monoclinic Ta₂Te₃ (space group C2/m), 2D sheet, 1-layer by r2SCAN+D3(BJ) -> average nearest-neighbour interatomic distance 2.799 angstrom, thickness d from the bottommost to the topmost atom 4.874 angstrom, unit-cell edge length a 3.466 angstrom, unit cell dimension b 20.51 angstrom
orthorhombic BeCd₂O₃ (space group Cmc2₁), (110)-oriented surface, 5.0 Å thick film by HSE06 hybrid DFT -> average nearest-neighbour interatomic distance 1.768 angstrom, separation of the film's two opposite outermost atomic planes 4.343 angstrom, smallest interatomic separation 1.597 angstrom
monoclinic CoFe₂Se₄ (space group C2/m), (010)-oriented surface, 8.7 Å thick film by DFT (PBEsol) -> average nearest-neighbour interatomic distance 2.282 angstrom, separation of the film's two opposite outermost atomic planes 7.424 angstrom, smallest interatomic separation 2.217 angstrom
tetragonal HfNbMn₂ (space group P4/mmm), (110)-oriented surface, 8.7 Å thick film by DFT (PBEsol) -> average nearest-neighbour interatomic distance 2.574 angstrom, separation of the film's two opposite outermost atomic planes 6.753 angstrom, smallest interatomic separation 2.511 angstrom
ZrSnS₄, 2D sheet by r2SCAN meta-GGA -> average nearest-neighbour interatomic distance 2.560 angstrom, thickness d from the bottommost to the topmost atom 2.904 angstrom, unit-cell edge length a 3.670 angstrom, unit cell dimension b 6.446 angstrom, mean separation ⟨d⟩ between sulfur and its 3 closest neighbors 2.581 angstrom
Zn4SSe3 (space group P3m1), (11-20) surface, 5.9 Å film by HSE06 hybrid DFT -> average nearest-neighbour interatomic distance 2.365 angstrom, separation of the film's two opposite outermost atomic planes 4.316 angstrom, smallest interatomic separation 2.257 angstrom
PtSiS, (100) film, about 9 Å thick, with O for the outermost S by DFT (PBEsol) -> average nearest-neighbour interatomic distance 2.088 angstrom, thickness d from the bottommost to the topmost atom 6.973 angstrom, shortest interatomic distance between a substituted site and the remainder of the film 1.655 angstrom
orthorhombic TiPtSi₂ (space group Pmn2₁), (100)-oriented surface, 6.0 Å thick film by r2SCAN meta-GGA -> average nearest-neighbour interatomic distance 2.489 angstrom, separation of the film's two opposite outermost atomic planes 4.264 angstrom, smallest interatomic separation 2.432 angstrom
monoclinic HfZrV₂S₈ (space group C2/m), 2D sheet, 2-layer slab by r2SCAN+D3(BJ) -> average nearest-neighbour interatomic distance 2.373 angstrom, thickness d from the bottommost to the topmost atom 8.664 angstrom, average interlayer spacing 5.756 angstrom
tetragonal CaCu₄Zn₂ (space group I4/mmm), (101)-oriented surface, 11.7 Å thick film by r2SCAN meta-GGA -> average nearest-neighbour interatomic distance 2.479 angstrom, separation of the film's two opposite outermost atomic planes 9.956 angstrom, smallest interatomic separation 2.348 angstrom
CoAuSn4 (space group P4/mmm), (101) surface, 14.8 Å film by r2SCAN meta-GGA -> average nearest-neighbour interatomic distance 2.688 angstrom, separation of the film's two opposite outermost atomic planes 13.10 angstrom, smallest interatomic separation 2.558 angstrom
PtAl₂, film, in (311) orientation,, thickness ≈ 7 Å, Ni substituted for the outermost Al by DFT (PBEsol) -> average nearest-neighbour interatomic distance 2.453 angstrom, thickness d from the bottommost to the topmost atom 5.463 angstrom, shortest interatomic distance between a substituted site and the remainder of the film 2.405 angstrom
tetragonal NaBaAgSnSe₄ (space group I4̄), (100)-oriented surface, 3.7 Å thick film by HSE06 hybrid DFT -> average nearest-neighbour interatomic distance 2.638 angstrom, separation of the film's two opposite outermost atomic planes 2.885 angstrom, smallest interatomic separation 2.492 angstrom
tetragonal MgZn₂Te₃ (space group I4̄m2), (100)-oriented surface, 10.9 Å thick film by HSE06 hybrid DFT -> average nearest-neighbour interatomic distance 2.654 angstrom, separation of the film's two opposite outermost atomic planes 9.283 angstrom, smallest interatomic separation 2.598 angstrom
ScHf3C2S2 (space group P3m1), (11-20) surface, 5.0 Å film by r2SCAN meta-GGA -> average nearest-neighbour interatomic distance 2.295 angstrom, separation of the film's two opposite outermost atomic planes 3.858 angstrom, smallest interatomic separation 2.127 angstrom
Ca₄GeS₅, film, in (100) orientation,, thickness ≈ 9 Å, indices referred to the ordered cell, Cd substituted for the outermost Ca by DFT (PBEsol) -> average nearest-neighbour interatomic distance 2.548 angstrom, thickness d from the bottommost to the topmost atom 8.046 angstrom, shortest interatomic distance between a substituted site and the remainder of the film 2.504 angstrom
tetragonal Ru₂CoNiAl₄ (space group I4/mmm), (100)-oriented surface, 6.2 Å thick film by r2SCAN meta-GGA -> average nearest-neighbour interatomic distance 2.480 angstrom, separation of the film's two opposite outermost atomic planes 4.200 angstrom, smallest interatomic separation 2.406 angstrom
Ir2In3 (space group P-3m1), (0001) surface, 5.5 Å film by r2SCAN meta-GGA -> average nearest-neighbour interatomic distance 2.756 angstrom, separation of the film's two opposite outermost atomic planes 3.824 angstrom, smallest interatomic separation 2.743 angstrom
cubic BaSiF₆ (space group Fm3̄m), (110)-oriented surface, 6.0 Å thick film by HSE06 hybrid DFT -> average nearest-neighbour interatomic distance 1.781 angstrom, separation of the film's two opposite outermost atomic planes 5.347 angstrom, smallest interatomic separation 1.620 angstrom
rhombohedral ScBr₃ (space group R3̄), 2D sheet, 2-layer slab by r2SCAN+D3(BJ) -> average nearest-neighbour interatomic distance 2.647 angstrom, thickness d from the bottommost to the topmost atom 9.341 angstrom, average interlayer spacing 6.291 angstrom
tetragonal In₃PAs₂ (space group I4̄m2), (100)-oriented surface, 8.5 Å thick film by r2SCAN meta-GGA -> average nearest-neighbour interatomic distance 2.582 angstrom, separation of the film's two opposite outermost atomic planes 7.020 angstrom, smallest interatomic separation 2.525 angstrom
rhombohedral Rb₂K₂BeAs₂ (space group R3̄m), (112̄0)-oriented surface, 8.5 Å thick film by HSE06 hybrid DFT -> average nearest-neighbour interatomic distance 2.773 angstrom, separation of the film's two opposite outermost atomic planes 6.153 angstrom, smallest interatomic separation 2.078 angstrom
tetragonal MgSnP (space group P4/nmm), (100)-oriented surface, 4.4 Å thick film by r2SCAN meta-GGA -> average nearest-neighbour interatomic distance 2.454 angstrom, separation of the film's two opposite outermost atomic planes 2.306 angstrom, smallest interatomic separation 2.431 angstrom
tetragonal BaMgAg (space group P4/nmm), (100)-oriented surface, 11.7 Å thick film by r2SCAN meta-GGA -> average nearest-neighbour interatomic distance 3.039 angstrom, separation of the film's two opposite outermost atomic planes 9.458 angstrom, smallest interatomic separation 2.786 angstrom
monoclinic In₂HfCl₂Br₄ (space group C2/m), (001)-oriented surface, 11.9 Å thick film by HSE06 hybrid DFT -> average nearest-neighbour interatomic distance 2.706 angstrom, separation of the film's two opposite outermost atomic planes 9.970 angstrom, smallest interatomic separation 2.389 angstrom
Pt2NiCu3, (001) film, about 11 Å thick (on the ordered crystal's own axes), with Co for the outermost Cu by DFT (PBEsol) -> average nearest-neighbour interatomic distance 2.519 angstrom, thickness d from the bottommost to the topmost atom 9.045 angstrom, shortest interatomic distance between a substituted site and the remainder of the film 2.473 angstrom
tetragonal CaScAu₄ (space group P4/mmm), (110)-oriented surface, 10.1 Å thick film by r2SCAN meta-GGA -> average nearest-neighbour interatomic distance 2.871 angstrom, separation of the film's two opposite outermost atomic planes 8.337 angstrom, smallest interatomic separation 2.824 angstrom
NaOsO3 (space group Pnma), (001) surface, 10.6 Å film by r2SCAN meta-GGA -> average nearest-neighbour interatomic distance 1.968 angstrom, separation of the film's two opposite outermost atomic planes 9.949 angstrom, smallest interatomic separation 1.778 angstrom
cubic TaIrZn₂ (space group F4̄3m), (110)-oriented surface, 8.7 Å thick film by r2SCAN meta-GGA -> average nearest-neighbour interatomic distance 2.564 angstrom, separation of the film's two opposite outermost atomic planes 7.787 angstrom, smallest interatomic separation 2.525 angstrom
trigonal LuCuZnAs₂ (space group P3m1), (112̄0)-oriented surface, 4.0 Å thick film by r2SCAN meta-GGA -> average nearest-neighbour interatomic distance 2.479 angstrom, separation of the film's two opposite outermost atomic planes 2.508 angstrom, smallest interatomic separation 2.418 angstrom
rhombohedral Mg₃Hf₂ (space group R3̄m), (112̄0)-oriented surface, 11.1 Å thick film by r2SCAN meta-GGA -> average nearest-neighbour interatomic distance 3.061 angstrom, separation of the film's two opposite outermost atomic planes 9.555 angstrom, smallest interatomic separation 2.918 angstrom
trigonal KRuTeO₆ (space group P312), (112̄0)-oriented surface, 10.4 Å thick film by HSE06 hybrid DFT (remark: not the ground state) -> average nearest-neighbour interatomic distance 1.962 angstrom, separation of the film's two opposite outermost atomic planes 10.35 angstrom, smallest interatomic separation 1.663 angstrom